Relaxed structures from a DFT study of Al on Si's site next to P on Si's site in Si2N2O (Cmc21)

They can include metastable forms, forms that only their symmetry keeps from distorting, and reference structures, such as a clean host or a free molecule. Many lattices were held, and may come from another functional. Learned potentials proposed many of the starting structures, and made any amorphous part.

A supercell with the defect (1 Al, 32 N, 16 O, 1 P and 30 Si atoms), relaxed in r2SCAN:
80
Lattice="8.8847 5.501 0 4.4423 -8.2515 4.8559 4.4423 2.7505 -9.7118" pbc="T T T"
Si 7.329 -0.829 -7.277
Si 6.016 1.911 -7.284
Si 11.747 1.926 -7.284
Si 10.443 4.681 -7.275
O 4.442 1.574 -7.019
O 8.888 4.334 -7.034
N 6.933 0.673 -6.518
N 10.811 0.699 -6.539
N 6.39 3.41 -6.511
N 15.28 3.425 -6.53
N 11.407 3.458 -6.55
N 10.805 6.194 -6.546
Si 6.026 -1.923 -4.859
Al 11.802 -1.904 -4.87
Si 10.443 0.838 -4.85
Si 16.216 0.835 -4.872
Si 6 3.571 -4.851
Si 11.767 3.588 -4.863
Si 10.447 6.328 -4.862
Si 7.317 0.84 -4.85
O 8.89 -4.364 -4.607
O 13.522 -1.569 -4.589
O 8.872 1.226 -4.624
O 13.341 3.92 -4.612
N 6.381 -3.451 -4.112
N 11.413 -3.507 -4.085
N 6.966 -0.685 -4.102
N 15.889 -0.743 -4.139
N 10.799 -0.62 -4.068
N 6.374 2.073 -4.071
N 11.389 2.087 -4.113
N 10.827 4.82 -4.113
Si 6.008 -3.576 -2.435
Si 11.743 -3.597 -2.439
Si 7.329 -0.834 -2.428
Si 10.458 -0.816 -2.431
Si 16.211 -0.838 -2.413
Si 5.999 1.898 -2.41
Si 11.752 1.92 -2.438
Si 10.471 4.677 -2.433
O 4.438 1.587 -2.163
O 13.327 1.585 -2.189
O 8.894 4.33 -2.181
O 8.887 -1.155 -2.127
N 6.95 -4.819 -1.7
N 6.372 -2.059 -1.691
N 11.38 -2.08 -1.673
N 1.938 0.686 -1.685
N 6.956 0.684 -1.671
N 10.832 0.691 -1.656
N 11.393 3.432 -1.679
N 6.43 3.418 -1.592
Si 7.302 -4.668 -0.008
Si 2.867 -1.928 -0.002
Si 5.997 -1.908 -0.016
Si 11.744 -1.933 -0.004
Si 1.595 0.818 0.006
Si 7.348 0.822 -0.012
Si 10.476 0.829 0.008
P 6.09 3.573 0.013
O 8.874 -4.333 0.24
O 4.433 -1.559 0.239
O 13.317 -1.608 0.255
O 8.9 1.175 0.268
N 6.958 -6.199 0.716
N 6.359 -3.42 0.718
N 1.906 -0.72 0.748
N 6.415 2.119 0.732
N 11.369 -3.444 0.773
N 6.929 -0.659 0.75
N 10.822 -0.69 0.756
N 11.409 2.06 0.76
Si 7.303 -6.311 2.408
Si 6.028 -3.577 2.411
Si 11.779 -3.57 2.429
Si 10.45 -0.828 2.425
O 4.452 -3.901 2.684
O 8.879 -1.157 2.673
N 6.988 -4.794 3.072
N 11.38 -2.076 3.181

A supercell with the defect (1 Al, 32 N, 16 O, 1 P and 30 Si atoms), relaxed in HSE06:
80
Lattice="8.8847 5.501 0 4.4423 -8.2515 4.8559 4.4423 2.7505 -9.7118" pbc="T T T"
Si 7.325 -0.827 -7.275
Si 6.019 1.913 -7.282
Si 11.745 1.928 -7.283
Si 10.446 4.683 -7.274
O 4.443 1.594 -7.031
O 8.888 4.353 -7.047
N 6.92 0.669 -6.512
N 10.823 0.695 -6.533
N 6.403 3.407 -6.505
N 15.291 3.421 -6.524
N 11.396 3.454 -6.545
N 10.817 6.19 -6.541
Si 6.028 -1.925 -4.857
Al 11.798 -1.905 -4.869
Si 16.214 0.833 -4.871
Si 11.765 3.586 -4.862
Si 10.45 6.325 -4.861
Si 7.315 0.838 -4.848
Si 10.445 0.836 -4.849
Si 6.003 3.569 -4.849
O 8.89 -4.383 -4.62
O 13.523 -1.585 -4.599
O 8.872 1.208 -4.635
O 13.341 3.901 -4.622
N 11.398 -3.502 -4.079
N 6.393 -3.448 -4.106
N 6.955 -0.682 -4.097
N 15.878 -0.74 -4.135
N 10.812 -0.614 -4.061
N 6.387 2.077 -4.065
N 11.377 2.092 -4.108
N 10.839 4.824 -4.109
Si 6.01 -3.574 -2.433
Si 11.74 -3.594 -2.437
Si 7.327 -0.831 -2.427
Si 10.46 -0.814 -2.428
Si 16.209 -0.836 -2.412
Si 6.002 1.901 -2.408
Si 11.749 1.922 -2.437
Si 10.473 4.678 -2.432
O 4.439 1.606 -2.175
O 13.326 1.604 -2.201
O 8.894 4.349 -2.193
O 8.887 -1.137 -2.138
N 6.938 -4.822 -1.696
N 6.383 -2.063 -1.686
N 11.368 -2.083 -1.667
N 1.951 0.681 -1.68
N 6.945 0.68 -1.666
N 10.843 0.687 -1.65
N 11.38 3.428 -1.675
N 6.442 3.414 -1.588
Si 7.3 -4.671 -0.007
Si 2.865 -1.93 -0.001
Si 6.001 -1.911 -0.015
Si 11.742 -1.935 -0.003
Si 1.597 0.816 0.007
Si 7.346 0.82 -0.01
Si 10.478 0.827 0.011
P 6.092 3.571 0.014
O 8.875 -4.353 0.23
O 4.434 -1.579 0.228
O 13.318 -1.628 0.244
O 8.9 1.156 0.26
N 6.947 -6.196 0.72
N 6.372 -3.416 0.722
N 6.427 2.122 0.737
N 11.357 -3.44 0.778
N 1.919 -0.716 0.753
N 6.918 -0.656 0.755
N 10.834 -0.686 0.761
N 11.396 2.065 0.766
Si 7.301 -6.31 2.409
Si 6.03 -3.575 2.411
Si 11.776 -3.568 2.431
Si 10.452 -0.826 2.427
O 4.451 -3.881 2.671
O 8.88 -1.139 2.661
N 6.975 -4.799 3.076
N 11.367 -2.08 3.187

A supercell with the defect (1 Al, 32 N, 16 O, 1 P and 30 Si atoms), relaxed in PBEsol:
80
Lattice="8.8847 5.501 0 4.4423 -8.2515 4.8559 4.4423 2.7505 -9.7118" pbc="T T T"
Si 7.336 -0.836 -7.279
Si 6.01 1.903 -7.288
Si 11.752 1.921 -7.286
Si 10.438 4.675 -7.278
O 4.442 1.535 -6.997
O 8.888 4.295 -7.012
N 11.427 3.461 -6.559
N 10.784 6.198 -6.556
N 6.952 0.676 -6.527
N 10.791 0.703 -6.548
N 6.37 3.413 -6.521
N 15.263 3.428 -6.538
Si 6.022 -1.916 -4.861
Al 11.808 -1.898 -4.875
Si 7.322 0.848 -4.852
Si 10.436 0.844 -4.854
Si 16.221 0.841 -4.873
Si 5.993 3.577 -4.855
Si 11.773 3.594 -4.867
Si 10.442 6.333 -4.865
O 8.892 -4.328 -4.582
O 13.519 -1.53 -4.565
O 8.872 1.267 -4.604
O 13.342 3.956 -4.59
N 6.364 -3.452 -4.12
N 11.436 -3.511 -4.097
N 6.985 -0.686 -4.111
N 15.909 -0.745 -4.147
N 10.78 -0.626 -4.079
N 6.356 2.071 -4.079
N 11.407 2.083 -4.123
N 10.808 4.816 -4.123
Si 6.003 -3.58 -2.437
Si 11.748 -3.604 -2.442
Si 7.335 -0.839 -2.431
Si 10.453 -0.824 -2.434
Si 16.216 -0.843 -2.415
Si 5.995 1.893 -2.411
Si 11.757 1.913 -2.442
Si 10.466 4.671 -2.437
O 13.327 1.547 -2.169
O 8.894 4.291 -2.161
O 8.887 -1.193 -2.106
O 4.438 1.547 -2.143
N 6.969 -4.814 -1.709
N 6.352 -2.054 -1.7
N 11.398 -2.078 -1.682
N 1.919 0.69 -1.695
N 6.976 0.688 -1.68
N 10.813 0.693 -1.665
N 11.411 3.435 -1.69
N 6.413 3.42 -1.599
Si 7.305 -4.662 -0.01
Si 2.872 -1.922 -0.006
Si 5.99 -1.9 -0.019
Si 11.748 -1.927 -0.007
Si 1.592 0.823 0.002
Si 7.355 0.829 -0.013
Si 10.472 0.836 0.006
P 6.084 3.581 0.013
O 8.873 -4.295 0.262
O 13.317 -1.573 0.278
O 4.431 -1.518 0.26
O 8.901 1.213 0.292
N 6.977 -6.203 0.705
N 6.337 -3.422 0.708
N 1.884 -0.725 0.736
N 6.946 -0.662 0.742
N 10.803 -0.693 0.747
N 6.397 2.116 0.724
N 11.385 -3.447 0.764
N 11.431 2.057 0.751
Si 7.309 -6.317 2.404
Si 6.024 -3.583 2.408
Si 11.784 -3.577 2.427
Si 10.445 -0.834 2.423
O 4.455 -3.942 2.707
O 8.879 -1.196 2.694
N 7.015 -4.788 3.059
N 11.398 -2.074 3.173

A supercell with the defect (1 Al, 32 N, 16 O, 1 P and 30 Si atoms), relaxed in RPBE:
80
Lattice="8.8847 5.501 0 4.4423 -8.2515 4.8559 4.4423 2.7505 -9.7118" pbc="T T T"
Si 7.343 -0.846 -7.28
Si 6.004 1.893 -7.289
Si 11.757 1.911 -7.287
Si 10.432 4.666 -7.276
O 4.442 1.482 -6.977
O 8.89 4.244 -6.991
N 10.765 0.706 -6.557
N 11.452 3.465 -6.567
N 10.758 6.203 -6.564
N 6.98 0.68 -6.537
N 6.344 3.417 -6.531
N 15.236 3.433 -6.548
Si 6.016 -1.906 -4.862
Al 11.812 -1.89 -4.876
Si 7.329 0.857 -4.853
Si 10.429 0.853 -4.855
Si 16.23 0.852 -4.875
Si 5.986 3.586 -4.856
Si 11.779 3.603 -4.867
Si 10.435 6.343 -4.866
O 8.894 -4.271 -4.565
O 8.871 1.319 -4.588
O 13.342 4.007 -4.573
O 13.52 -1.472 -4.547
N 15.94 -0.747 -4.154
N 11.467 -3.519 -4.107
N 7.011 -0.69 -4.12
N 10.75 -0.632 -4.09
N 15.224 2.045 -4.129
N 6.329 2.067 -4.088
N 11.433 2.077 -4.132
N 10.783 4.812 -4.132
Si 5.997 -3.59 -2.439
Si 11.755 -3.614 -2.445
Si 16.223 -0.853 -2.414
Si 7.34 -0.849 -2.432
Si 10.445 -0.833 -2.437
Si 5.988 1.883 -2.413
Si 11.763 1.904 -2.443
Si 10.46 4.662 -2.438
O 13.327 1.494 -2.154
O 8.886 -1.246 -2.091
O 4.437 1.495 -2.127
O 8.895 4.241 -2.147
N 6.995 -4.809 -1.717
N 11.424 -2.074 -1.694
N 6.325 -2.05 -1.709
N 1.893 0.694 -1.703
N 7.001 0.692 -1.689
N 10.786 0.697 -1.675
N 11.438 3.439 -1.698
N 6.387 3.425 -1.61
Si 7.311 -4.653 -0.011
Si 2.878 -1.913 -0.007
Si 5.983 -1.892 -0.019
Si 11.754 -1.918 -0.01
Si 1.587 0.831 0.002
Si 7.36 0.839 -0.015
Si 10.465 0.845 0.004
P 6.077 3.593 0.012
O 8.873 -4.243 0.278
O 4.43 -1.468 0.277
O 13.316 -1.52 0.294
O 8.9 1.263 0.307
N 7.002 -6.208 0.697
N 6.31 -3.428 0.7
N 1.856 -0.732 0.727
N 6.97 -0.666 0.734
N 10.776 -0.697 0.737
N 6.369 2.112 0.717
N 11.457 2.052 0.742
N 11.41 -3.45 0.754
Si 7.315 -6.325 2.403
Si 6.019 -3.594 2.407
Si 11.791 -3.585 2.424
Si 10.439 -0.843 2.421
O 4.456 -3.997 2.724
O 8.879 -1.247 2.71
N 7.044 -4.783 3.05
N 11.426 -2.068 3.164
